Within r2SCAN, an H atom (of a hydroxyl; nearest O at 1.006 and 1.62 Å; its O has In at 2.12 Å (which has 4 O), In at 2.41 Å (6 O), In at 2.58 Å (5 O)) at an O vacancy holding two H (charge +2; as one H on metal and a hydroxyl; the missing O was bonded to 2 Ga and 1 Zn; nearest metals Ga at 1.9 Å, Ga at 1.9 Å, Zn at 2.6 Å, In at 3.6 Å and Ga at 3.8 Å) in low-density amorphous InGaZnO4 (5.24 g/cm³) (remark: such values missed their lab check, which had only other elements; a learned potential made the glass) is found to have a quadrupolar coupling C_Q(²H) of 0.180 MHz and an EFG asymmetry parameter η of 0.02.

Within transition-state theory on optB88-vdW//r2SCAN+rVV10, the reaction O-H* + SiCl4 → O-SiCl3* + HCl on a-SiO2 (4.1 OH/nm²) (1.45 nm² supercell, gas pressure 10 Pa) (remark: r2SCAN+rVV10 missed its lab check on sticking probabilities; one patch of a glass that a learned potential made; the slab has a lower form) is found to have a lg(k_rev/s⁻¹), T = 250 °C of -0.7 and a log10 of the reactive sticking probability at 250 °C of -9.7.

adsorbed CH3 on Mo(110) with preadsorbed C at 12.5 atoms/nm² (1.12 nm² surface supercell) was studied in rev-vdW-DF2 (remark: this method missed its lab check on clean surfaces; the surface itself rearranges; the layer rearranges into a lower form than its reference; an adsorbed state may be short-lived; may include a further rebuilding of the surface), where its adsorption energy (negative values indicate binding) equals -2.81 eV and its ΔΔE_ads vs. clean surface (positive = weaker binding) equals -0.13 eV.

Within r2SCAN, near-interface oxygen vacancy in a-Al2O3/a-SiO2 (6.1 Å into the amorphous SiO2 from interface 1, total charge 0, reaction: among the atoms of Si-Si + H2, a step that breaks H-H and forms Si-H and Si-H) (remark: one path at one site in one model; a more direct path may be much lower; may include a change elsewhere in the stack; not checked against measurements) is found to have a forward reaction barrier of 1.02 eV and a reverse barrier of 3.98 eV.

The recoil ejection of Br from the surface of initially bare Si(100), with buckled dimers (p(2×2)), then modified (added HBr: 3.4 per nm²) (kick along the outward normal to the Br atom, which has 1 Br-Si bond to the surface and is outermost, 1.18 nm² cell at 0 K) was studied in r2SCAN, where its Br–Si bond length to the surface before the recoil equals 2.24 Å and its Bader charge on the kicked Br atom before the kick equals -0.67 e.

SiH3OH(a) → SiH3(a) + OH(a) on the ruthenium (0001) surface was studied in r2SCAN+rVV10//rev-vdW-DF2 (remark: the same calculation in rev-vdW-DF2 missed its lab check; it probably has a faster way to split; only an estimate, as no saddle converged; a reactant or product has no intact minimum), where its E_TS − E(gas-phase reactant) equals -2.17 eV.

Arsenic on the phosphorus sublattice at the In-core 90° Shockley partial dislocation in cubic indium phosphide [F-43m, #216] (Burgers vector 1/6⟨112⟩, line along ⟨110⟩, glide plane (111), core structure: glide set, with the double-period reconstruction, one defect per 16.7 Å of line) was studied in r2SCAN (remark: this method missed its lab check in Si), where its segregation energy to the dislocation for charge state 0, sign chosen so that positive means attraction equals 0.17 eV.

Within ωB97M-V without VV10//ωB97X-D3(BJ), gaseous Rh(hfac)(C2H4) (name: (ethylene)(hexafluoroacetylacetonato)rhodium) (remark: not checked against measurements) is found to have a static isotropic electronic polarizability α_iso of 20.0 Å³.

gaseous FeH(CO)4 (name: tetracarbonylhydridoiron) was studied in r2SCAN-D4//ωB97X-D3(BJ) (remark: not checked against measurements; the double hybrid and the other functionals disagree), where its vertical electron affinity EA_v equals 2.01 eV, its AEA equals 2.81 eV and its vertical photodetachment energy of the anion equals 3.38 eV.

The reaction Mo(CO)6 → Mo(CO)5* + CO at a full inhibitor layer of benzenethiol (bound by PhSH + OH* → C6H5S* + H2O; 2.7 per nm²), less one molecule per cell, on a-Al2O3 (7.2 OH/nm²) (1.11 nm² supercell, gas pressure 10 Pa) was studied in transition-state theory on optB88-vdW//r2SCAN+rVV10 (remark: not checked against measurements; one patch of a glass that a learned potential made; the slab has a lower form; with estimated vibrations), where its log10(k/s⁻¹) from the adsorbed state at 250 °C equals -1.8.

Within HSE06, interstitial Li in monoclinic HfO2 [P21/c] (net spin 1 μB at charge 0 and 0 μB at charge -1) (remark: one charge is never the lowest (negative U); the host also self-traps holes; such energies were too low in their lab check) is found to have a vertical emission energy for radiative hole capture at charge state -1 of 4.54 eV.

Within PBE0-D3(BJ) on r2SCAN+rVV10 geometries, the reaction Si-C + H2O → Si-OH + H-C of one molecule with one Si-C bond in hydrogenated amorphous SiCN with 39 atomic percent hydrogen (simulated as Si36N22C28H54) (Si–C scission at a site chosen as representative, 1.85 Å bond, target Si bound to 1 H, 1 N and 2 C, leaving-group C to 1 H and 3 Si at 106°, 110° and 116° to the cleaved bond) (remark: barely checked against measurements; the glass is a bond-switching model; probably about 0.2 eV too low, to judge by coupled cluster on molecules) is found to have an energy of the transition state with respect to the separated reactants (free molecule and glass) of 2.45 eV and a barrier height from the molecule's lowest-energy configuration adjacent to the bond of 3.09 eV.